## tetragonal CsWOF5 in I4mm, no. 107
HSE06+D3 results
calculated direct band gap: 6.04 eV
ρ: 3.12 g/cm3
energy above the convex hull of competing phases: 53 meV atom⁻¹

## orthorhombic MnCo4Al in Cmmm, no. 65, transition: Curie
PBE linear response results
Weiss temperature from linear-response exchange parameters: 1384 K
linear-response magnon bandwidth W: 1005 meV